With r2SCAN on r2SCAN+rVV10 geometries, we obtain for a surface Si atom (bonded to 2 O and C, and to O of the adsorbate; 1.8 Å below the adsorbate-free surface's top heavy atom) beside reacted tBuCOOH (turned into C6H13O2 (with CH3 from the slab, on Si)) on amorphous SiO2 with 4.1 Si-CH3 groups/nm² (coverage 0.69 per nm²) (remark: one small patch, and a learned potential made the glass; other products may be lower) an initial-state Bader charge of Si (no core hole) of 3.12 e and a Bader atomic charge q(Si) in the core-hole final state, hole charge counted of 3.06 e.
Calculations on a surface Si atom (bonded to 3 Si, and to Si of the adsorbate; 0.1 Å above the adsorbate-free surface's top heavy atom) beside the adsorbed product of the step Si-H* + SiH(NMe2)3 → Si-SiH(NMe2)2* + HNMe2 on H/Si(100)-(2×1) (1 ML, one H per dimer atom) (coverage 0.85 per nm²) with r2SCAN on r2SCAN+rVV10 geometries (remark: the product may have lower forms) yield an initial-state Bader charge of Si (no core hole) of 0.02 e and a Bader atomic charge q(Si) in the core-hole final state, hole charge counted of -1.48 e.